compound & case & method & remark & computed mean energy of the minority-spin Bi p level in the gap (above the valence band edge) [eV] & computed bottom of the minority-spin Bi p level in the gap (above the valence band edge) [eV] & computed top of the minority-spin Bi p level in the gap (above the valence band edge) [eV] & filling of the minority-spin Bi p level in the gap [%] & share on Bi of the minority-spin Bi p level in the gap [%] \\
\hline
4H-SiC:Bi (P63mc, [Bi] = 3.0×10²¹ cm⁻³, 6.25% of C sites) & ordered array of neutral impurities on hexagonal (h) sites, 4 nearest-neighbor Si, pure host's r2SCAN lattice, local symmetry 3m, spin-orbit coupling neglected & r2SCAN & not checked against measurements; another form is close in energy, and other methods may prefer it; the valence band edge is ill-defined & 0.52 & -0.030 & 1.08 & 100 & 35 \\